Calculated properties

Q: What does r2SCAN ΔSCF on r2SCAN+rVV10 geometries give for an Al atom (in AlCl2; bonded to 2 Cl, and to 2 O of the surface) of the adsorbed product of the step O-H* + AlCl3 → O-AlCl2* + HCl on Ge(100)(2×1) with 0.5 ML OH and 0.5 ML H paired on each dimer, with OH confined to one side of the row (surface coverage 0.78 nm⁻²) (remark: its lab check passed, but had no case like this; its calibration, in a metal, may not carry over; the product may have lower forms)?
A: The binding energy E<sub>b</sub> of the aluminum 2p3/2 level with respect to the vacuum level of the surface without adsorbates (calibrated to one measured line) is 79.05 eV.